TiP2S6 in R3, #146 | r²SCAN+rVV10 and r²SCAN | longitudinal e_max: 0.05 C/m2 | highest longitudinal piezoelectric charge constant d: 2.4 pC/N | highest shear-mode piezoelectric charge coefficient: 6.2 pC/N | abs(dh): 0.4 pC/N | highest longitudinal piezoelectric coefficient g: 24.4 mV m/N | highest thickness coupling coefficient k_t²: 0.1 %
ordered Hf0.75Zr0.25O2 in P1, #1 | DFT-r2SCAN | longitudinal e_max: 1.40 C/m2 | highest longitudinal piezoelectric charge constant d: 3.1 pC/N | highest shear-mode piezoelectric charge coefficient: 7.1 pC/N | abs(dh): 7.2 pC/N | highest longitudinal piezoelectric coefficient g: 16.0 mV m/N | highest thickness coupling coefficient k_t²: 2.7 %
Mn2CoSiO4 in Cm, #8 | r²SCAN+U and HSE06 | longitudinal e_max: 0.62 C/m2 | highest longitudinal piezoelectric charge constant d: 12.5 pC/N | highest shear-mode piezoelectric charge coefficient: 14.4 pC/N | abs(dh): 4.2 pC/N | highest longitudinal piezoelectric coefficient g: 129 mV m/N | highest thickness coupling coefficient k_t²: 2.9 %
AgZnPS4 in Pna21 | DFT-r2SCAN | longitudinal e_max: 0.18 C/m2 | highest longitudinal piezoelectric charge constant d: 3.2 pC/N | highest shear-mode piezoelectric charge coefficient: 6.7 pC/N | abs(dh): 0.9 pC/N | highest longitudinal piezoelectric coefficient g: 41.2 mV m/N | highest thickness coupling coefficient k_t²: 0.5 %
ordered W0.5Mo0.5Te1.5Se0.5 in P-6m2, #187 | r²SCAN+rVV10 and r²SCAN | longitudinal e_max: 0.12 C/m2 | highest longitudinal piezoelectric charge constant d: 1.0 pC/N | highest shear-mode piezoelectric charge coefficient: 2.0 pC/N | abs(dh): 0.0 pC/N | highest longitudinal piezoelectric coefficient g: 6.0 mV m/N | highest thickness coupling coefficient k_t²: 0.1 %
CrGdO4 in I4122, #98 | r²SCAN+U and HSE06 | longitudinal e_max: 0.00 C/m2 | highest longitudinal piezoelectric charge constant d: 0.0 pC/N | highest shear-mode piezoelectric charge coefficient: 3.2 pC/N | abs(dh): 0.0 pC/N | highest longitudinal piezoelectric coefficient g: 0.0 mV m/N | highest thickness coupling coefficient k_t²: 0.0 %
Fe2Mg3O7 in Cmc21, #36 | r²SCAN+U and HSE06 | longitudinal e_max: 1.40 C/m2 | highest longitudinal piezoelectric charge constant d: 7.7 pC/N | highest shear-mode piezoelectric charge coefficient: 14.8 pC/N | abs(dh): 2.5 pC/N | highest longitudinal piezoelectric coefficient g: 36.0 mV m/N | highest thickness coupling coefficient k_t²: 3.6 %
VAu3Se4 in P-43m, #215 | r²SCAN+rVV10 and r²SCAN | longitudinal e_max: 0.23 C/m2 | highest longitudinal piezoelectric charge constant d: 10.2 pC/N | highest shear-mode piezoelectric charge coefficient: 17.6 pC/N | abs(dh): 0.0 pC/N | highest longitudinal piezoelectric coefficient g: 107 mV m/N | highest thickness coupling coefficient k_t²: 1.1 %
Ti3ZnLa2O10 in I-4m2, #119 | DFT-r2SCAN | longitudinal e_max: 0.01 C/m2 | highest longitudinal piezoelectric charge constant d: 0.0 pC/N | highest shear-mode piezoelectric charge coefficient: 0.4 pC/N | abs(dh): 0.0 pC/N | highest longitudinal piezoelectric coefficient g: 0.0 mV m/N | highest thickness coupling coefficient k_t²: 0.0 %
SrCaMgAsP in Cmc21 | r²SCAN+rVV10 and r²SCAN | longitudinal e_max: 0.62 C/m2 | highest longitudinal piezoelectric charge constant d: 19.0 pC/N | highest shear-mode piezoelectric charge coefficient: 26.3 pC/N | abs(dh): 6.3 pC/N | highest longitudinal piezoelectric coefficient g: 124 mV m/N | highest thickness coupling coefficient k_t²: 5.0 %
CrBeDy3S7 in P63, #173 | r²SCAN and HSE06 | longitudinal e_max: 0.72 C/m2 | highest longitudinal piezoelectric charge constant d: 6.7 pC/N | highest shear-mode piezoelectric charge coefficient: 7.8 pC/N | abs(dh): 3.3 pC/N | highest longitudinal piezoelectric coefficient g: 50.1 mV m/N | highest thickness coupling coefficient k_t²: 3.0 %
YScO2(O2) in Cm | DFT-r2SCAN | longitudinal e_max: 0.65 C/m2 | highest longitudinal piezoelectric charge constant d: 6.9 pC/N | highest shear-mode piezoelectric charge coefficient: 10.8 pC/N | abs(dh): 0.5 pC/N | highest longitudinal piezoelectric coefficient g: 55.3 mV m/N | highest thickness coupling coefficient k_t²: 1.5 %
GaCdPS in R3m, #160 | DFT-r2SCAN | longitudinal e_max: 0.15 C/m2 | highest longitudinal piezoelectric charge constant d: 1.6 pC/N | highest shear-mode piezoelectric charge coefficient: 2.5 pC/N | abs(dh): 0.3 pC/N | highest longitudinal piezoelectric coefficient g: 16.7 mV m/N | highest thickness coupling coefficient k_t²: 0.2 %
Na2GeO3 in Cmc21, #36 | DFT-r2SCAN | longitudinal e_max: 0.92 C/m2 | highest longitudinal piezoelectric charge constant d: 14.3 pC/N | highest shear-mode piezoelectric charge coefficient: 16.4 pC/N | abs(dh): 5.1 pC/N | highest longitudinal piezoelectric coefficient g: 177 mV m/N | highest thickness coupling coefficient k_t²: 12.9 %
BeZn4S5 in I-4m2, #119 | DFT-r2SCAN | longitudinal e_max: 0.08 C/m2 | highest longitudinal piezoelectric charge constant d: 0.8 pC/N | highest shear-mode piezoelectric charge coefficient: 1.6 pC/N | abs(dh): 0.0 pC/N | highest longitudinal piezoelectric coefficient g: 10.2 mV m/N | highest thickness coupling coefficient k_t²: 0.1 %
SeS2 in P1, #1 | r²SCAN+rVV10 and r²SCAN | longitudinal e_max: 0.17 C/m2 | highest longitudinal piezoelectric charge constant d: 10.6 pC/N | highest shear-mode piezoelectric charge coefficient: 14.0 pC/N | abs(dh): 4.1 pC/N | highest longitudinal piezoelectric coefficient g: 204 mV m/N | highest thickness coupling coefficient k_t²: 2.8 %
K3NbO8 in I-42m, #121 | DFT-r2SCAN | longitudinal e_max: 0.38 C/m2 | highest longitudinal piezoelectric charge constant d: 12.5 pC/N | abs(dh): 0.0 pC/N | highest longitudinal piezoelectric coefficient g: 136 mV m/N | maximum e31,f of a clamped film: 0.88 C/m2
Cu6Zn3As4S12 in R3 | DFT-r2SCAN | longitudinal e_max: 0.13 C/m2 | highest longitudinal piezoelectric charge constant d: 1.3 pC/N | highest shear-mode piezoelectric charge coefficient: 2.0 pC/N | abs(dh): 1.2 pC/N | highest longitudinal piezoelectric coefficient g: 11.8 mV m/N | highest thickness coupling coefficient k_t²: 0.1 %
Al2BaSiS6 in P1, #1 | DFT-r2SCAN | longitudinal e_max: 0.58 C/m2 | highest longitudinal piezoelectric charge constant d: 14.1 pC/N | highest shear-mode piezoelectric charge coefficient: 24.3 pC/N | abs(dh): 6.5 pC/N | highest longitudinal piezoelectric coefficient g: 135 mV m/N | highest thickness coupling coefficient k_t²: 4.0 %
SrAg2SiSe3S in P1 | r²SCAN+rVV10 and r²SCAN | longitudinal e_max: 0.41 C/m2 | highest longitudinal piezoelectric charge constant d: 11.2 pC/N | highest shear-mode piezoelectric charge coefficient: 15.4 pC/N | abs(dh): 3.0 pC/N | highest longitudinal piezoelectric coefficient g: 82.4 mV m/N | highest thickness coupling coefficient k_t²: 1.7 %
AlIrFeHf in F-43m, #216 | DFT-r2SCAN | longitudinal e_max: 0.44 C/m2 | highest longitudinal piezoelectric charge constant d: 1.7 pC/N | highest shear-mode piezoelectric charge coefficient: 2.9 pC/N | abs(dh): 0.0 pC/N | highest longitudinal piezoelectric coefficient g: 4.5 mV m/N | highest thickness coupling coefficient k_t²: 0.1 %
ZnSr2P2 in Cmc21, #36 | r²SCAN+rVV10 and r²SCAN | longitudinal e_max: 0.93 C/m2 | highest longitudinal piezoelectric charge constant d: 35.3 pC/N | highest shear-mode piezoelectric charge coefficient: 65.4 pC/N | abs(dh): 3.4 pC/N | highest longitudinal piezoelectric coefficient g: 143 mV m/N | highest thickness coupling coefficient k_t²: 6.8 %
TiBa2OF6 in Cc, #9 | DFT-r2SCAN | longitudinal e_max: 0.96 C/m2 | highest longitudinal piezoelectric charge constant d: 10.8 pC/N | highest shear-mode piezoelectric charge coefficient: 13.8 pC/N | abs(dh): 3.1 pC/N | highest longitudinal piezoelectric coefficient g: 86.3 mV m/N | highest thickness coupling coefficient k_t²: 6.3 %
VTaCu6S8 in P-4m2, #115 | DFT-r2SCAN | longitudinal e_max: 0.12 C/m2 | highest longitudinal piezoelectric charge constant d: 2.8 pC/N | highest shear-mode piezoelectric charge coefficient: 4.9 pC/N | abs(dh): 0.0 pC/N | highest longitudinal piezoelectric coefficient g: 47.6 mV m/N | highest thickness coupling coefficient k_t²: 0.3 %